DFT results

Formula & Space group & System & Theory & Remark & Result \\
\hline
(111) surface of germanium with one Br atop every top-layer Ge atom & - & etch step (*Ge)3GeBr + NH3(g) → (*Ge)3Ge(NH2) + HBr(g) (NH3 replacing Br), 1.25 nm² slab cell & RPBE//r2SCAN+rVV10 & r2SCAN+rVV10 missed its lab check on barriers; a higher saddle may lie on the way; other bonds change too & energy barrier from the adsorbed state 1.60 eV; transition-state energy relative to the separated reactants 1.64 eV; barrier for the reverse step, starting from the adsorbed products 0.98 eV; effective barrier including desorption, defined as the largest rise from any state to a later state 1.64 eV \\
Se vacancy near the interface of amorphous Al$_{2}$O$_{3}$ on monolayer WSe$_{2}$ & - & distance 1.5 Å from interface 2 into the WSe$_{2}$ monolayer, site bonded to 3 W atoms & HSE06+D3(BJ) & one site in one model & net spin magnetic moment in charge state 0 0.00 Bohr magnetons; smallest W-W interatomic distance across the vacant site (charge state 0) 3.07 Å \\
reaction HI* → H* + I* on Ru(0001) precovered with 0.6 cymene per nm² & - & 1.59 nm² cell, cymene: p-cymene & rev-vdW-DF2 & this method missed its lab check on clean surfaces' barriers; the path may rise further; only an estimate, as no saddle converged & activation barrier for the back reaction starting from separately adsorbed products 2.44 eV \\
elementary step MoBr$_{4}$* → MoBr$_{3}$* + Br* on the Si termination of Mo$_{3}$Si(110) at 5.9 nm⁻² I precoverage & - & slab cell with a surface area of 1.35 nm² & RPBE//rev-vdW-DF2 & any barrier to entering the layer is left out & E$_{a}$,app (from the gas-phase reactant) 1.56 eV \\
Na_Ti in a-Ru$_{50}$Ti$_{50}$ & - & arithmetic mean over sites & PBEsol on r2SCAN geometries & not checked against measurements; a learned potential made the glass; only 1 site gave a value & substitution energy relative to bulk Na and bulk Ti 3.36 eV \\
Si(100)-(2×1), with one H on each dimer atom & - & etch step F2(g) → F (on a further Si and a further Si) + F (on the site's neighbour Si), with the surface's Si-Si parted (the first reaction of F2 near the Si-Si dimer bond of (*Si)2(*SiH)SiH; biaxially strained by -2%), 1.14 nm² cell & HSE06-D3(BJ)//r2SCAN+rVV10 & not checked against measurements & product energy minus the sum of the isolated reactant energies -5.65 eV \\
2H-moly disulfide & - & O–O defect pair (O$_{S}$–O$_{S}$), 2H polytype, at the measured lattice, charge 0, D3h symmetry, local vibrational mode: the highest of 4, shared by the defect's O and O & RPBE & - & ω$_{harm}$ 629 cm-1 \\
Si-Si oxidation step for Si in HCl/H$_{2}$O$_{2}$/H2O solution (cluster model: SiH(SiH$_{3}$)F-SiH$_{3}$) & - & +3 explicit H2O, [preassociated etchant] = 1 M, stepwise oxidation & ωB97M-V/SMD//B3LYP-D4 & this method missed its lab check & ΔG‡(25 °C, largest rise from reactants or any earlier minimum) 97.1 kJ mol⁻¹; log10 of the reaction rate per bond in 1/s from the Eyring equation at 25 °C with the preassociated etchant complex at 1 M -4.2 \\
interfacial diffusion of Ge at the Cu(111)/TaN(0001) coincidence interface with N-terminated WC-type TaN & - & commensurate 4:3 interface supercell, rotated 30°, TaN strained -0.6%/-0.6% & RPBE & the same calculation in r2SCAN missed its lab check; an idealized interface & energy of the segregated solute minus that at its most stable site in bulk Cu -0.05 eV \\
amorphous indium gallium oxide with an atomic In:Ga ratio of 2:1 & - & O atom (bonded to 2 In and 1 Ga; 2.66 Å from the defect) at interstitial H (charge -1; as H on metal; nearest metals Ga at 1.6 Å, In at 2.5 Å, In at 2.8 Å, In at 3.0 Å and Ga at 3.2 Å) & LAK on r2SCAN geometries & such values missed their lab check; a learned potential made the glass; usually not the lowest form at this charge & ¹⁷O quadrupolar coupling constant C_Q 5.66 MHz \\
cubic BAs & F-43m & interstitial P, charge +1, no free-carrier scattering & HSE06 (partly with r2SCAN force constants) + T-matrix and Boltzmann transport & the same calculation in r2SCAN missed its lab check on dopants that give free carriers; from a small supercell, whose images affect the defect strongly & defect concentration for a 10% reduction in lattice thermal conductivity at 300 K 3.3e+17 cm^-3; defect concentration for a 50% reduction in lattice thermal conductivity at 300 K 3.4e+18 cm^-3 \\
amorphous gallium zinc oxide with an atomic Ga:Zn ratio of 1:2 & - & O atom (neighbours Ga at 1.83 Å (which has 5 O), Zn at 1.86 Å (4 O), Zn at 2.01 Å (4 O); 2.68 Å from the defect) at an O vacancy holding one H (charge -1; as H on metal; the missing O was bonded to 4 Zn; nearest metals Zn at 1.7 Å, Zn at 2.0 Å, Zn at 2.3 Å, Zn at 2.7 Å and Zn at 3.3 Å) & HSE06 on r2SCAN geometries & such values missed their lab check; a learned potential made the glass; it may ionize in a larger cell; metals trap two of the electrons, and in HSE06 such forms are almost never as stable as charge +1; includes a lasting rearrangement of the glass & ¹⁷O quadrupolar coupling constant C_Q -2.94 MHz; electric-field-gradient (EFG) asymmetry η 0.85 \\
initially bare 4H-SiC(11$\bar{2}$0) after adsorption of 3.7 HBr per nm² & - & removal of one surface atom as SiBr(g), 1.07 nm² slab cell & r2SCAN+rVV10 & not checked against measurements; an upper bound & lowest-energy removal cost among the sites examined, any ligands taken off the surface 7.87 eV \\
monoclinic hafnium(IV) oxide & P2$_{1}$/c & Sn–W defect pair (Sn$_{Hf}$–W$_{Hf}$), charge -1, spin 1/2, about C1 symmetry, nucleus: O with 3 Hf at 2.09 to 2.20 Å and 1 Sn at 2.39 Å, 4.11 Å from the atom with the most spin & PBEsol on HSE06 geometries & this charge is never the stable one; may be spin-contaminated & isotropic part of the ¹⁷O hyperfine tensor 30.5 MHz; ¹⁷O anisotropic hfi parameter (A∥ − a)/2 2.96 MHz; ¹⁷O quadrupolar coupling constant C$_{Q}$ -1.16 MHz; net spin within the atom's Voronoi cell -0.030 electrons \\
gas-phase dissociation Co(CO)2(NO)(PMe3) → Co(CO)2(PMe3) + NO & - & - & ωB97M-V//ωB97X-D3(BJ) & not checked against measurements; spin-contaminated & bond dissociation energy at 0 K 1.81 eV \\
amorphous indium zinc oxide with an atomic In:Zn ratio of 1:2 & - & Zn atom (bonded to 4 O; 3.58 Å from the defect) at an O vacancy holding one H (charge +1; as H on metal; the missing O was bonded to 2 In and 2 Zn; nearest metals Zn at 1.9 Å, In at 2.3 Å, Zn at 2.6 Å, In at 2.7 Å and Zn at 3.1 Å) & r²SCAN & such values missed their lab check; a learned potential made the glass & ⁶⁷Zn quadrupolar coupling constant C_Q 25.4 MHz; electric-field-gradient (EFG) asymmetry η 0.54 \\
amorphous indium zinc oxide with an atomic In:Zn ratio of 2:1 & - & Zn atom (bonded to 5 O at 1.96 to 2.19 Å), defect-free, melt-quenched sample 4 & r2SCAN with semicore states & such values missed their lab check; a learned potential made the glass & ⁶⁷Zn quadrupolar coupling constant C_Q -18.6 MHz \\
ZrSiO4 & I41/amd & F on O's site next to La on Zr's site, charge +1, spin 1/2, about C1 symmetry, nucleus: O with 1 Si at 1.60 Å, 1 Zr at 2.14 Å and 1 La at 2.45 Å, 2.43 Å from the atom with the most spin & DD-PBE0 on HSE06 geometries & the defect's images may have set the spin's place & isotropic part of the ¹⁷O hyperfine tensor -4.84 MHz; ¹⁷O anisotropic hfi parameter (A∥ − a)/2 -14.1 MHz; ¹⁷O quadrupolar coupling constant C$_{Q}$ 3.40 MHz; net spin within the atom's Voronoi cell 0.077 electrons \\
aqueous half-reaction [Cu(NO3)3(H2O)2]⁻ + e⁻ ⇌ [Cu(NO3)3]²⁻ + 2 H2O & - & ligand, in any protonation state: nitrate & LC-ωPBE-D3(BJ)/SMD//B3LYP-D4 with no outer waters and a literature proton hydration energy & the same calculation in ωB97M-V/SMD missed its lab check; the method's mean absolute error on like measurements is 0.44 V & standard reduction potential on the SHE scale 0.58 V \\
Zr on Si's site near the interface of Hf0.5Zr0.5O2/SiO2 on Si(001) & - & amorphous SiO$_{2}$ at its second interface with Hf$_{0.5}$Zr$_{0.5}$O$_{2}$ (interface 3), 0.8 Å into the SiO$_{2}$, O coordination 4 & HSE06 & one site in one model; shallow levels aren't counted & most stable charge state over the full Si bandgap 0.00 e \\
niobium monoarsenide (NbAs) & I4$_{1}$md & suspended (100)-oriented film, 0.69 nm in thickness,, 4 layers of atoms, upper face decorated with ordered fluorine adatoms (2.4 nm⁻²), J ∥ [001], T = 300 K & PBEsol on rescaled r2SCAN geometries & not checked against measurements; a slightly lower magnetic state may exist; for the clean film: a slightly lower magnetic state may exist & ballistic conductance ratio G/G$_{clean}$ (same crystallographic direction) 0.836 \\
ordered Mg$_{0.5}$Zn$_{0.5}$Se & P$\bar{4}$m2 & N replacing Se (N$_{Se}$), ordered alloy, chemical potentials referenced to the elemental phases & rev-vdW-DF2 with HSE06 band edges & not checked against measurements & formation energy (E$_{F}$ = E$_{g}$/2) 1.94 eV; stable charge state q at midgap E$_{F}$ -1 e \\
zinc-blende ZnS & F$\bar{4}$3m & Ge replacing S (Ge$_{S}$) & r2SCAN with HSE06 band edges & may be too deep; such peaks were too low in GaN & emission maximum assuming radiative electron capture by a center of charge +1 1.65 eV \\
Co impurity at the coincidence interface of (111)-oriented Cu and (110)-oriented Mo & - & area per solute 1.11 nm², surface cell ratio 10:8, relative rotation 5.3°, residual Mo strain 0.3% / -1.7% & r²SCAN & not checked against measurements; an idealized interface, with no sites tried inside the Mo & segregation energy at the preferred site with respect to the substitutional position in bulk Cu (negative = exothermic) -0.24 eV \\
rock-salt zirconium(III) nitride & - & Ge–vacancy pair moving on the Zr sublattice, path: the lowest for long-range travel & PBEsol & a rival form or path lies close; not checked against measurements & energy barrier to migration with the cell volume changed hydrostatically by -1.5% 3.462 eV; energy barrier to migration with the cell volume changed hydrostatically by +1.5% 3.102 eV; activation energy for migration in the most favorable orientation, (001) biaxial strain of -2% 3.571 eV; activation energy for migration in the most favorable orientation, (001) biaxial strain of +2% 2.812 eV; diffusion barrier for the most favourable orientation under uniaxial [100] loading, strain -1% 3.319 eV; diffusion barrier for the most favourable orientation under uniaxial [100] loading, strain +1% 3.179 eV \\
cyclo[C(CH)CCCCH(O)](ads) → CHC(C)CH(O)CC(ads) on Ir(100) & - & - & harmonic transition-state theory on rev-vdW-DF2 & this method missed its lab check on barriers & log10 of the rate constant of the forward reaction in s⁻¹ at 200 °C 5.4; log10 of the rate constant of the forward reaction in s⁻¹ at 300 °C 6.9; log10 of the rate constant of the forward reaction in s⁻¹ at 400 °C 7.9; log10(k_−1/s⁻¹), reverse step, T = 300 °C 4.1 \\
unmodified GaN (10$\bar{1}$0) surface & - & ordered monolayer of the phosphonic acid C12H11O3P (R-PO(OH)2 → RPO3H* + H*, R = biphenyl-4-yl, H* on a surface anion), molecular coverage 3.04 nm⁻², 1 per periodic cell & optB88-vdW on rev-vdW-DF2 geometries & this kind of calculation missed its lab check; such changes were mostly too negative; protons moved, so the layer isn't quite the equation's product & WF shift vs. uncoated substrate (flat-band vacuum-level step) 0.77 eV \\
alpha-quartz germanium(IV) oxide & P3$_{1}$21 & Mg in an interstitial position (Mg$_{i}$), at the lowest point of the migration energy curve & r²SCAN & a rival form or path lies close; not checked against measurements & relaxation volume for q = +2, E$_{F}$ at the VBM 3.4 Å^3; relaxation volume of the defect with charge +2, electron chemical potential at the CBM 16.8 Å^3 \\
gaseous NiMe2(cod) & - & name: (1,5-cyclooctadiene)dimethylnickel & B2GP-PLYP-D3(BJ)//ωB97X-D3(BJ) & not checked against measurements & adiabatic ionization potential with rearrangement of the cation 5.41 eV \\
8-formula-unit perovskite BaTiO$_{3}$ cell containing 1 Zn and 2 Nb in place of Ti atoms & - & most favorable arrangement found, cell and ions relaxed, space group Cm (No. 8), referred to pseudo-cubic axes a ≤ b ≤ c & LDA & not checked against measurements & lattice constant a 3.982 Å; cell parameter along the b axis 3.982 Å; lattice parameter c 3.986 Å; volume per f.u. 63.21 Å^3; ⟨B–X–B⟩ angle (B = octahedral cation, X = bridging anion) 175.4 °; greatest deviation of any interaxial angle from 90° 0.1 ° \\
interstitial O in the subsurface of Co/Si-terminated CoSi$_{2}$(110) & - & 1.2 O nm⁻², minimum-energy site for 2.15 Å ≤ depth ≤ 4.3 Å & rev-vdW-DF2 & - & maximum relaxation distance of any host atom 0.55 Å; E$_{strain}$(host) 1.75 eV \\
amorphous In-Ga-Zn oxide (In:Ga:Zn = 10:1:1) & - & O atom (bonded to 3 In; 2.85 Å from the defect) at an O vacancy (charge +2; the missing O was bonded to 3 In and 1 Ga; nearest metals Ga at 2.0 Å, In at 2.3 Å, In at 2.4 Å, In at 2.9 Å and In at 3.5 Å) & HSE06 on r2SCAN geometries & such values missed their lab check; a learned potential made the glass; includes a lasting rearrangement of the glass & ¹⁷O quadrupolar coupling constant C_Q 5.88 MHz \\